Within r2SCAN meta-GGA, the (111) surface of Hf3Si (space group Pm-3m) (7.3 Å film) is found to have an average nearest-neighbor distance of 2.954 angstrom, a height difference between the highest and lowest nuclei in the film of 4.843 angstrom and a shortest interatomic distance of 2.940 angstrom.
A two-dimensional structure of CrSb3S8 (space group R-3m, #166) (2-layer-thick film) was studied in MS0, where its work function equals 5.4 eV.
Sr2Pt2InSn3 (space group Cm) was studied in r²SCAN+SOC, where its computed E_gap equals 0.0 eV.
A neutral Ge interstitial (Ge_i) in tin germanide SnGe13 (space group Imm2, #44) (periodic cell with 28 atoms) was studied in GFN1-xTB (tight binding), where its density of states within about 0.4 eV of the Fermi energy equals 0.258 states/eV per atom.
The (0 1 0) face of cesium silver vanadium sulfide Cs2AgVS4 (space group Fddd, #70) (13.9 Å thin film) was studied in PET-OMAD-S+D3(BJ) (machine-learned potential), where its surface energy γ equals 0.4 J m⁻².
the strontium cerium gold germanide SrCe2Au6Ge6 (space group Fmmm, #69) was studied in SevenNet-l3i5 (machine-learned potential) (remark: doubtful: the cell and its end members may not have kept one structure), where its mixing enthalpy with respect to I4/mmm CeAu2Ge2 and I4/mmm SrAu2Ge2 equals 0.948 meV atom⁻¹.
Within BLYP, HfScNbB6 (space group P-6m2) is found to have a density of states within about 0.4 eV of the Fermi energy of 0.128 states/eV per atom and a mixing enthalpy with respect to P6/mmm Sc2NbB6 and P6/mmm Hf2NbB6 of -31.01 meV atom⁻¹.
A neutral missing Zn atom (V_Zn) (next to 2 Pd and 10 Zn) in intermetallic PdZn7 (space group Fm-3m, #225) (palladium-rich, 32 atoms/cell) was studied in r2SCAN meta-GGA (remark: doubtful), where its E_form equals 0.1 eV.